Computed values

| formula | space group | method | result |
|---|---|---|---|
| YLaRb2Te4 | P2/m | r²SCAN shifted to the HSE06 gap + SOC | calculated onset above band gap 0.66 eV; onset of direct absorption at 10 per μm 2.70 eV; direct absorption at 589 nm 0.014 per μm; efficiency of an ideal solar cell 0.5 μm thick by direct absorption 9.6 % |
| In2Ca8Ge | C2/m | r2SCAN | elastic constant (C46) 1.8 GPa |
| CeTe2Br2 | C2/m | r²SCAN+rVV10 | electrons per atom (filled shells, Ce 5d) 2.0; electrons per atom (filled shells, Ce 4f) 1.1; band centre from the valence band top (filled shells, Ce 4f) -0.70 eV; electrons per atom (filled shells, Te 5s) 1.8; band centre from the valence band top (filled shells, Te 5s) -10.72 eV; electrons per atom (filled shells, Te 5p) 4.1 |
| Ti3CAs | Cmcm | r2SCAN | energy of formation -1.03 eV/atom |